Q: What does r2SCAN+rVV10 give for a free-standing (001) film of 6 cation layers cut from monoclinic (P21/c) Hf0.5Zr0.5O2 (Hf and Zr in alternate planes, 2×1 cell, bare, doped with 2 Dy for Hf and 1 O vacancy per 53 Å² cell, dopants in the outermost cation layer at the face with the lower vacuum level before doping) (remark: not checked against measurements)?
A: The mean effective co-ordination number of dysprosium is 4.65, the mean Dy bond distance is 2.208 Å, the mean Dy Bader charge is 2.08 e, the minimum Dy–Dy separation is 4.11 Å, the shortest Dy–V_O distance is 2.26 Å and the mean per-bond change in bond vector at large distances from the dopants is 0.03 Å.